Simulation summary

Q: What does r2SCAN meta-GGA give for Ti6O [P-31m, No. 162] (-1% uniaxial deformation along [11-20])?
A: The mean lateral strain ε_lat is 0.314 %.

Q: What does DFT (PBEsol) give for Ga5Al2SbAs6 [R3m, No. 160] (+2% uniaxial deformation along [11-20])?
A: The mean lateral strain ε_lat is -0.494 %.

Q: What does r2SCAN meta-GGA give for InScAl3N5 [R3m] (-2.4% uniaxial strain along [0001])?
A: The mean lateral strain ε_lat is 0.563 %.

Task: estimate the r2SCAN+rVV10 result for TiWS2Te2 [P-6m2] (-2% uniaxial strain along [11-20]).
Answer: mean lateral strain ε_lat 0.508 %

Task: estimate the r2SCAN meta-GGA result for Nb2TiSiC4 [P3m1, No. 156] (+0.8% uniaxial deformation along [11-20]).
Answer: mean lateral strain ε_lat -0.297 %

Task: estimate the r2SCAN+D3(BJ) result for SeS2 [C2, No. 5] (+1% uniaxial deformation along [010]).
Answer: mean lateral strain ε_lat -0.344 %

Q: What does r2SCAN+rVV10 give for W3MoSe2Te6 [P3m1, No. 156] (-1.2% uniaxial deformation along [1-100])?
A: The mean lateral strain ε_lat is 0.232 %.

Q: What does r2SCAN+D3(BJ) give for 3R-WS2 [R3m] (+2.4% uniaxial strain along [1-100])?
A: The mean lateral strain ε_lat is -0.502 %.

Task: estimate the r2SCAN meta-GGA result for MgCd2S3 [I-4m2, No. 119] (+1.5% uniaxial deformation along [001]).
Answer: mean lateral strain ε_lat -0.623 %

Task: estimate the HSE06 hybrid DFT result for MgTa2O6 [P42/mnm] (-0.8% uniaxial strain along [110]).
Answer: mean lateral strain ε_lat 0.109 %

Q: What does r2SCAN meta-GGA give for hexagonal CdS (-2% uniaxial deformation along [11-20])?
A: The mean lateral strain ε_lat is 0.718 %.

Task: estimate the r2SCAN meta-GGA result for K2Li2SeTe [P4mm, No. 99] (-1.2% uniaxial deformation along [110]).
Answer: mean lateral strain ε_lat 0.267 %

Q: What does r2SCAN meta-GGA give for K3HCl2 [P-3m1, No. 164] (+1.5% uniaxial deformation along [11-20])?
A: The mean lateral strain ε_lat is -0.438 %.

Task: estimate the r2SCAN meta-GGA result for hexagonal La2O3 (+1.5% uniaxial deformation along [11-20]).
Answer: mean lateral strain ε_lat -0.611 %

Q: What does r2SCAN meta-GGA give for InGeTe2 [R-3m] (-0.5% uniaxial strain along [1-100])?
A: The mean lateral strain ε_lat is 0.165 %.

Task: estimate the r2SCAN meta-GGA result for Cs2PbCl2At2 [I4/mmm, No. 139] (+1% uniaxial deformation along [110]).
Answer: mean lateral strain ε_lat -0.283 %